Calculated properties

TaSSe (P3m1), on the lattice of HfSSe by optB88-vdW -> theoretical band gap 0.00 eV [observed: unstrained TaSSe (1T, P-3m1): band gap = 0 eV (a metal, no gap)]